Computed values

hydroxylated hexagonal La2O3(0001) (10.0 OH/nm²), reaction HfCl4 → HfCl3* + Cl*, surface cell area 1.20 nm² by rev-vdW-DF2//r2SCAN+rVV10 (remark: not checked against measurements; other bonds change too; the slab has a lower form; the surface has many forms, and lower ones may exist) => reaction energy with the products still adsorbed, referenced to the separated reactants -3.65 eV
HfO2 (Pca21), Si on Hf's site, charge -1, spin 1/2, about C1 symmetry, nucleus: O with 3 Hf at 2.08 to 2.14 Å, 2.6 Å from the atom with the most spin by r2SCAN on HSE06 geometries (remark: the electron may be partly the host's own; in a test radical the isotropic part was over 25% off the all-electron value) => isotropic hyperfine interaction with the oxygen-17 nucleus -52.5 MHz, anisotropic part b of the ¹⁷O hyperfine interaction (A∥ = a_iso + 2b) -4.96 MHz
α-aluminum oxide (R-3c, no. 167), Sn substituting for Al, charge +1, atom: Al with 6 O at 1.83 to 2.04 Å, 2.8 Å from the defect by HSE06 ΔSCF on r2SCAN geometries (remark: such values missed their lab check, which had only other elements) => Al 2p BE shift vs. pristine crystal 0.62 eV
hexagonal cadmium sulphide (CdS) (P6_3mc, no. 186), I2 stacking fault on (0001), ε_zz = −3% (z ∥ plane normal), enthalpy at the corresponding fixed σ_zz by LDA on r2SCAN geometries => electron potential-energy step across the fault, towards the cation face -0.088 eV
amorphous In-Ga-Zn oxide (In:Ga:Zn = 1:3:6), Zn atom (bonded to 5 O; to 4 O without the defect; 2.46 Å from the defect) at interstitial H (charge +1; as a hydroxyl; nearest metals Zn at 2.5 Å, Zn at 2.5 Å, Zn at 2.5 Å, In at 2.6 Å and Zn at 3.1 Å) by HSE06 on r2SCAN geometries (remark: such values missed their lab check; a learned potential made the glass) => nuclear quadrupole coupling constant C_Q of ⁶⁷Zn -10.7 MHz
amorphous InGaZnO4 bearing 6.9 OH groups per square nanometer, surface Ga atom (bonded to 5 O; 4.4 Å below the adsorbate-free surface's top heavy atom) beside intact adsorbed SiHCl3, surface coverage 0.86 nm⁻² by PBEsol ΔSCF on r2SCAN+rVV10 geometries (remark: its lab check passed, but had no case like this; one small patch, and a learned potential made the glass; the surface is metastable, as it has a lower form; its calibration, in a metal, may not carry over; at best metastable, as a reacted form is lower; a bond of the surface opens) => BE(Ga 2p3/2) relative to E_vac of the surface prior to adsorption (single-line experimental calibration) 1121.61 eV
gaseous Si(CF3)4, name: tetrakis(trifluoromethyl)silane by binary-encounter-Bethe (BEB) theory on Hartree-Fock orbitals with an ωB97M-V threshold (remark: not checked against measurements; its ionization threshold is unsure) => electron-impact TICS at 15 eV 0.309 Å², electron-impact TICS at 20 eV 1.22 Å², electron-impact TICS at 30 eV 6.04 Å², electron-impact TICS at 50 eV 12.8 Å², electron-impact TICS at 70 eV 16.0 Å², electron-impact TICS at 100 eV 17.8 Å²
cubic ZrNi4Zn (F-43m, no. 216), r²SCAN geometry by HSE06 hybrid DFT => mean Fermi velocity v_F 4.01 ×10⁵ m/s
2-atom Ir cluster on bare Si0.5Ge0.5(100), with buckled dimers (p(2×2)), lowest-energy configuration found, surface reaction allowed by rev-vdW-DF2 (remark: the same calculation in r2SCAN+rVV10 missed its lab check; may include a change of the surface itself; an atom lies within the surface; it reacts with the surface, and a lower structure may well be missing) => energy per atom relative to the bulk metal 0.66 eV, energy released per atom on forming the adsorbed cluster from free gas-phase atoms (positive if exothermic) 7.05 eV
loss of one O atom from adsorbed CH3C(CH3)NC(CH3)(O)O to the Cu(111) surface, leaving CH3C(CH3)NC(CH3)O* and O* by optB88-vdW//rev-vdW-DF2 (remark: the same calculation in rev-vdW-DF2 missed its lab check) => forward barrier E_a,fwd, referenced to the adsorbed reactant 0.26 eV
single Zn impurity atom in fluorosilicate glass (FSG) (SiOF) with 7% F, averaged over the lowest-energy site in each cell by PBEsol on r2SCAN geometries (remark: not checked against measurements; the glass is a bond-switching model) => trap level E_t − E_v (0/2+) 2.11 eV
the aqueous cleavage of the Si-O bond of Si(CH3)3-OSi(OH)3 (a cluster model of a silylated oxide or low-k film) by H2F3⁻, 3 further explicit waters, etchant at 1 mol/L, an alternative to the lowest path found, associative path by r2SCAN-D4/SMD//B3LYP-D4 (remark: this method missed its lab check) => Gibbs free energy barrier at 25 °C (largest rise from the reactants or any preceding minimum) 81.4 kJ/mol
rhombohedral TaBe3 (R-3m, no. 166), r²SCAN geometry by r2SCAN+SOC => mean Fermi velocity v_F 4.65 ×10⁵ m/s
Y_Hf–V_O complex at the 180° (010) domain wall in orthorhombic Pca2_1 Hf0.5Zr0.5O2, tetragonal distortion pattern retained, polar layers in registry, alternating cation planes along [001], q = +1, defect pair at fractional coordinates (0, 0, 0) and (-0.25, -0.25, 0.25) of the nonpolar parent, 3-coordinate O site, 53 Å² of wall per pair, wall migration without oxygen leaving its cation tetrahedron by PBEsol on r2SCAN+rVV10 geometries (remark: not checked against measurements) => ΔE‡ for motion of the undefected domain wall, same area of wall 0.127 eV
substrate-free ZrO2 film 2 cation layers thick, cut parallel to the (110) plane of the tetragonal P42/nmc crystal, indexing cell 3.6 Å × 3.6 Å × 5.2 Å, H2O uptake of 2 per 26 Å² per side by LDA on r2SCAN+rVV10 geometries (remark: the same calculation in r2SCAN+rVV10 missed its lab check) => surface formation energy (mean of both faces, relative to the crystal and free H2O at 0 K) -0.61 J/m^2
O/NbSi2(10-12) adlayer system with atomic O on the Si termination, supercell area of 1.53 nm² by r2SCAN+rVV10//rev-vdW-DF2 (remark: not checked against measurements; the surface itself rearranges; at best metastable in rev-vdW-DF2; may be far too high, as forms that rebuild the surface were set aside) => adlayer formation energy per adsorbate at 21.5/nm², with gas-phase O2 as the reference state -3.73 eV
Se vacancy with added 2 F near the interface of amorphous HfO2 on monolayer WSe2, 1.6 Å from interface 1, on the WSe2 monolayer side by HSE06+D3(BJ) (remark: one site in one model) => M_tot (spin) for charge state -3 1 μB, Hirshfeld spin moment of the W atom carrying the most spin, charge state -3 0.45 μB
the reaction C2H4* → CH2CH* + H* on Al-terminated θ-CuAl2(001) by RPBE//rev-vdW-DF2 => forward barrier E_a,fwd, referenced to the adsorbed reactant 1.50 eV, transition-state energy referenced to the vapour-phase reactant 0.82 eV
monoclinic Ca2Os3B5 (C2, no. 5), r2SCAN-relaxed structure, b < c < a by r2SCAN meta-GGA => mean Fermi velocity v_F 3.55 ×10⁵ m/s
hydrogenated amorphous SiC with 42 atomic percent hydrogen (simulated as Si40C44H60), one NO molecule, one amorphous cell, at the diffusion path's bottleneck, nearest atom 1.58 Å from its center in the gas-free matrix, minimum penetrant–matrix distance N–H 1.41 Å by r2SCAN+rVV10 (remark: not checked against measurements; the glass is a bond-switching model; the search can miss sites where the gas takes an electron or reacts; for the intact gas, which may also react with the glass; what the saddle joins is unconfirmed; the gas is partly an ion, which semilocal DFT favours; the top is approximate, as no saddle converged) => bottleneck energy of the easiest permeation path through the glass, relative to the permeant in vacuum 0.53 eV, E_TS − E_min for diffusion (TS: highest point of the easiest path through the glass, min: lowest-energy site) 0.85 eV, change in the permeation barrier due to zero-point motion 0.05 eV
GaAs (F-43m), antiphase boundary on (110), after sliding sideways from the ideal structure, with 10×10²⁰ free holes per cm³ by r2SCAN meta-GGA => expansion normal to the fault plane 0.027 Å
solution-phase reaction HF + GeF(SiH3)3 → GeF2(SiH3)2 + SiH4 (solvent: water), undissociated solutes at 1 mol L⁻¹ in pure water, no explicit solvent molecules by ωB97M-V/C-PCM//B3LYP-D4 (remark: checked against only a few measurements) => change in Gibbs energy on reaction at 25 °C -52.2 kJ/mol
gas-phase electron-impact dissociative ionization SnCl2(OH) + e⁻ → Cl⁺ + SnCl(OH) + 2e⁻ by PBE0-D3(BJ)//ωB97X-D3(BJ) (remark: not checked against measurements) => thermochemical threshold E_th(0 K) 14.83 eV
the reaction CHNCH* → HCN* + CH* on Si-terminated CoSi2(111) by RPBE//rev-vdW-DF2 (remark: not checked against measurements) => ΔE_rxn (species adsorbed separately) 0.55 eV
polycrystalline C54 TiSi2 interconnect line with a 1 nm nonconducting liner, trench twice as deep as wide, 295 K, diffuse walls, no grain boundaries by r2SCAN + a Boltzmann-Landauer line model (remark: not checked against measurements; some of the line model's inputs missed their lab checks) => resistance per length, 12 nm wide trench 857 Ω/μm
wurtzite gallium(III) nitride, P substituting for N, neutral defects, 1 × 10²⁰ cm⁻³, directionally averaged by HSE06 (partly with r2SCAN force constants) + T-matrix and Boltzmann transport (remark: the same calculation in r2SCAN missed its lab check) => relative reduction in κ_ph (300 K) 31 %, increase in thermal resistivity at 300 K 1.9 m K/kW
an α-In2Se3-type monolayer of Ga2Se3, at +4% biaxial strain, relaxed from a polar start, fourfold metal below and sixfold above by DFT-LDA (remark: not checked against measurements) => VBM relative to the vacuum level above -6.453 eV, conduction band minimum relative to the top vacuum level -5.732 eV
atomic H adsorbed on 4H-SiC(0001), with one H on each top Si atom, coverage of 1.02 nm⁻² by ωB97M-V//r2SCAN+rVV10 (remark: not checked against measurements; at best metastable, as a reacted form is lower in r2SCAN+rVV10; a bond of the surface opens) => energy of adsorption, negative when adsorption is favorable 0.09 eV, adsorption energy per half H2 molecule consumed, free H2 as reference 2.44 eV
isolated neutral Nb–I atom pair, lowest state found, E(AB) − E(A) − E(B) by scalar-relativistic Hartree-Fock (remark: not checked against measurements) => E_int at R = 0.8 Å 635.9 eV, E_int at R = 0.9 Å 407.2 eV, E_int at R = 1 Å 271.9 eV, E_int at R = 1.1 Å 185.5 eV, E_int at R = 1.2 Å 127.9 eV, E_int at R = 1.3 Å 88.55 eV
wurtzite-type Al0.67Sc0.33N with boron substituted on 16.7% of the cation sites, (0001) thin film under 0% biaxial strain, one quasirandom Al24Sc16B8N48 supercell by r2SCAN+rVV10 => average Bader charge of Al 2.49 e, average Bader charge of Sc 1.89 e, average Bader charge of B 2.23 e, average Bader charge of N -2.25 e
bond cleavage in adsorbed SiCl3 yielding SiCl2* + Cl* on the Mo/Si termination of tetragonal MoSi2(110) by r2SCAN+rVV10//rev-vdW-DF2 (remark: not checked against measurements) => ΔE_rxn (species adsorbed separately) -0.11 eV
polar Pca2₁ ZrO2 with cation-site fractions of 12.5% Gd and 12.5% Nb, relaxed lattice parameters and positions (zero stress), one Zr24Gd4Nb4O64 SQS, no configurational averaging by r2SCAN+rVV10 => direction-averaged clamped-strain static permittivity 28.6, static dielectric constant along the long a axis at fixed strain 23.0, ε_22(0), electronic plus ionic, at fixed strain 30.5, static dielectric constant along the polar c axis at fixed strain 32.4